HSE06 predicts that the P-B pair (P_Si–B_C) in 3C-SiC (3C polytype, charge +1, spin 1/2, about Cs symmetry, nucleus: P with 3 C at 1.83 Å and 1 B at 1.86 Å, part of the defect, 1.86 Å from the atom with the most spin) (remark: probably depends on the cell's size; the isotropic part lacks core polarization) has an eigenvalue of A(³¹P) closest to zero of -43.4 MHz, an intermediate-magnitude principal value of the ³¹P hyperfine tensor of -45.3 MHz and a ³¹P A-tensor principal component of greatest magnitude of -48.5 MHz.